Formula	Space group	Method	Static k value
InTaO₄	C2/m, monoclinic	DFT (r2SCAN)	14.5
Bi₂TeS₂	R3m, rhombohedral	r²SCAN and r²SCAN+rVV10	62.3
KZnSb	P6̄m2, hexagonal	r²SCAN and r²SCAN+rVV10	12.2
Cu2In2O5	Pna21	r²SCAN and HSE06	10.1
TaPtAl	F4̄3m, cubic	DFT (r2SCAN)	25.9
NaP	P2₁2₁2₁, orthorhombic	DFT (r2SCAN)	12.8
Cr₂OSe	P2₁/m, monoclinic	r²SCAN and HSE06	12.2
CaN	C2/m, monoclinic	r²SCAN and HSE06	12.5
alpha-SrGe(PO₄)₂	-	DFT (r2SCAN)	8.1
MnFe₃Te₄	Cm, monoclinic	r²SCAN+U and HSE06	9.2
Ruddlesden–Popper Ba₃Zr₂O₇	-	DFT (r2SCAN)	38.1
InAlCrF6	C2	r²SCAN+U and HSE06	10.8